DFT results

We ran PBEsol on GeSi$_2$P$_4$ (space group P2$_1$/m, no. 11) (under biaxial strain of +1.2% in the (100) plane) and found that its longest distance from P to its first shell of neighbours is 2.367 Å and its strain normal to the (100) plane is -1.235 %.
We ran RPBE on TiSiC$_2$ (space group P3m1, no. 156) and found that its hole mass (harmonic mean over directions) is 0.327 m_e.
When ordered Hf$_{0.5}$Ti$_{0.5}$S$_2$ (space group P$\bar{3}$m1, no. 164) (ε$_{biax}$ = +2% in the (0001) plane, all other strains zero) is calculated with optB88-vdW, the calculated band gap is 0.38 eV.
We ran SevenNet-0 (machine-learned potential) on CsRb3H2Br2 (space group I4/mmm) and found that its bulk modulus is 23 GPa.
When WCo$_3$ (space group Pmmm, no. 47) (ferromagnetic) is calculated with PBEsol, the density of states within about 0.4 eV of the Fermi level is 1.113 states/eV per atom, the spin polarisation near the Fermi level is -23.59 % and the largest spin moment on one atom is 1.323 μB.
We ran PBE on Ni$_3$Sn$_2$Sb$_2$ (space group C2/m, no. 12) and found that its density of states within about 0.2 eV of the Fermi level is 0.437 states/eV per atom.
When ZrTiN (space group Cmmm) (+2% uniaxial strain along [010]) is calculated with PET-OMAD-S (machine-learned potential), the energy relative to the unstrained cell is 4.782 meV/atom and the uniaxial stress, positive in tension is 5.465 GPa.
We ran LDA on Na$_2$AlBC$_2$ (space group P$\bar{6}$m2, no. 187) (external pressure of 4 GPa) (remark: doubtful) and found that its lowest optical phonon at the zone centre (negative if imaginary) is 133.4 cm⁻¹.
We ran EAM (force field) on Fe$_3$Ni$_5$Pt$_8$ (space group Amm2, no. 38) and found that its shear modulus (Hill average) is 55.59 GPa and its Young's modulus (Hill average) is 153.4 GPa.
When 1T-HfS$_2$ (space group P$\bar{3}$m1, no. 164) (under biaxial strain of +0.8% in the (0001) plane) is calculated with PBE+D3(BJ), the strain normal to the (0001) plane is -0.307 %.
When a 2D sheet of WReS$_2$Se$_2$ is calculated with PBE, the mean distance to the nearest neighbour is 2.442 Å, the height between the outermost atoms is 3.478 Å, the lattice constant a is 3.205 Å, the lattice constant b is 5.650 Å and the mean distance from the W site to its 6 nearest neighbours is 2.498 Å.
We ran PET-MAD-S 1.6 (machine-learned potential) on ordered GeS$_{0.25}$Se$_{0.75}$ (space group Pmmm, no. 47) and found that its formation energy is -0.14 eV/atom.
We ran LDA on ScZrH4 (space group R-3m) (on the lattice of ScTiH4) and found that its density of states within about 0.2 eV of the Fermi level is 0.221 states/eV per atom.
We ran PBE on ScInCd$_2$Al$_2$O$_8$ (space group Pm, no. 6) (external pressure of 6 GPa) and found that its volume is 11.9 Å³/atom.
When SnSiC2 (space group P3m1) is calculated with GLLB-SC, the mean electron effective mass is 0.41 m_e.
We ran PBEsol on Ag$_2$Ge$_2$O$_3$ (space group R$\bar{3}$m, no. 166) (external pressure of 6 GPa) (remark: without LO-TO splitting) and found that its highest zone-center phonon frequency is 694 cm-1.